With GGA-PBEsol, we obtain for a neutral Cr vacancy in Ti2CrN3 in P-3m1 (48-atom cell, from the pure elements) an E_form of 1.12 eV.
Calculations on VMoGe4 in Cmme with GGA-PBEsol yield a ΔEf of -0.24 eV atom⁻¹.
Calculations on the (010) surface of LaY2Ni4Zn2 in C2/m (6.2 Å film) with HSE yield a calculated bandgap energy of 0.00 eV.
Calculations on Cu4SiGeS6 in P1 with HSE yield a mass density of 4.180 g cm⁻³, an average nearest-neighbour interatomic distance of 2.198 angstrom, a unit-cell edge length a of 6.392 angstrom, a lattice constant b of 6.359 angstrom, a c of 6.465 angstrom and an avg. distance from Si to its 4 NNs of 2.153 angstrom.
With rev-vdW-DF2, we obtain for a sheet of Re2S3Se in P-1 (1 layer) an electron affinity χ of 4.58 eV.
Calculations on the (1 1 0) surface plane of ScZrIrAg in F-43m (7.0 Å slab) with r²SCAN yield a workfunction of 3.87 eV.
With vdW-DF-cx, we obtain for the (11-20) surface of CsSnSbBr6 in P312 (3.7 Å film) an electron affinity χ of 3.76 eV.
Calculations on a neutral hydrogen vacancy defect (Vac(H)) in ScHCl in R-3m (24-atom cell, μi = μi(pure element)) with HSE06+D3(BJ) (remark: doubtful: it includes the strain energy of another functional's geometry) yield an E_form of 0.97 eV.
With BEEF-vdW, we obtain for MgCu2SiS2Se2 in Fmm2 a harmonic mean of the directional hole effective masses of 0.544 m_0.
Calculations on neutral interstitial oxygen (O(i)) in Mo3Zn in Pm-3n (32-atom host supercell) with r²SCAN yield an electronic DOS in a window of about ±0.4 eV centered on the Fermi energy of 0.614 states/eV per atom.
Calculations on Sc5Ir4Pd in P4/mmm with PET-OMAD-S (machine-learned potential) yield a volume of 16.5 Å^3/atom.
Calculations on a two-dimensional crystal of Hf2ZrSn2S10 in Cm (2 layers thick) with SevenNet-0+D3(BJ) (machine-learned potential) yield an energy of cleavage of 0.37 J m-2.
With PET-OMat-S (machine-learned potential), we obtain for LaZrPd2Sb2 in P-3m1 (remark: without LO-TO splitting) a maximum zone-center phonon frequency (no LO-TO splitting) of 176 cm⁻¹.
Calculations on AuCu in Pm-3m with r²SCAN yield a calculated bandgap energy of 0.00 eV.
With AM05, we obtain for TaNb14Sb in P4/mmm an electronic DOS in a window of about ±0.4 eV centered on the Fermi energy of 1.185 states/eV per atom.
Calculations on neutral antisite tantalum on the cobalt sublattice (Ta(Co)) in Ti2Ta2Co in I4/mmm (25-atom host supercell) with PBEsol+DMFT yield a largest persistent d-electron local moment in the paramagnet of 0.166 μB and a largest instantaneous d-shell moment m_inst of 1.622 μB.
Calculations on BaLaAsSe in R3m with r²SCAN yield an incompressibility of 51 GPa.
With DSH, we obtain for MgAuF5 in P-1 a calculated energy gap between occupied and unoccupied states of 8.086 eV.
With PBEsol+SOC, we obtain for the (110) surface of Co2AgAl3 in P4/mmm (4.0 Å film) a specific surface energy of 1.95 J m-2.
With HSE06+D3(BJ), we obtain for a magnesium substitutional on tantalum (Mg(Ta)) in 2Ha-TaSe2 (site fraction 1/8) (remark: doubtful: it includes the strain energy of another functional's geometry) a substitution energy of 1.59 eV.
Calculations on the (10-10) surface of Mg6ZnIn2 in P-62m (14.0 Å film) with r²SCAN+rVV10 yield a workfunction of 4.01 eV.
With evGW0@r²SCAN, we obtain for YTiSi2O7 in C2 (remark: doubtful) a calculated largest spacing between adjacent energy levels near the Fermi level of 4.045 eV.
With GGA-PBEsol, we obtain for Mo substituting for Ti in Zr3Ti3Ge2P in P-62m (1 in 9) a substitution energy of 0.91 eV.
With r²SCAN, we obtain for the (11-20) surface plane of MgLa2HfO6 in R-3 (5.7 Å slab) an electron affinity χ of 1.65 eV.
With vdW-DF-cx, we obtain for a palladium substitutional on antimony (Pd(Sb)) (site 2 of 3) in SbTe in P-3m1 (site fraction 1/24) (remark: doubtful: the moment doesn't fit the electron count, so bands are partly filled on this k-mesh) a total magnetization of the cell of 0.799 μB and a largest local magnetic moment (spin contribution) of 0.220 μB.
With r²SCAN+SOC, we obtain for a neutral Zr interstitial in Zr4SnS8 in R-3m (26-atom cell) an electronic DOS in a window of about ±0.4 eV centered on the Fermi energy of 0.461 states/eV per atom.
With r²SCAN+SOC, we obtain for La2Pd5Si2 in P4/mmm an electronic DOS in a window of about ±0.4 eV centered on the Fermi energy of 0.447 states/eV per atom.
Calculations on T-YNbO4 with B3LYP yield a calculated largest spacing between adjacent energy levels near the Fermi level of 5.864 eV and a calculated energy gap between occupied and unoccupied states of 5.864 eV. As measured, YNbO4 (C2/c) has an optical gap of 4.3 eV (luminescence excitation spectrum).
With GGA-PBEsol, we obtain for the (1 0 1) surface plane of V2Sn in I4/mmm (15.2 Å slab) a specific surface energy of 2.16 J m-2.
With GGA-PBEsol, we obtain for Cs6K4CuAgSb4 in P2/m (remark: doubtful) a harmonic mean of the directional hole effective masses of 1.220 m_0.
Calculations on the (110) surface of TiNb in Pm-3m (4.6 Å film) with GGA-PBEsol yield a workfunction of 4.49 eV.
Calculations on the (10-10) surface plane of IrGa2 in P-62m (18.4 Å slab) with GGA-PBEsol yield a workfunction of 4.81 eV.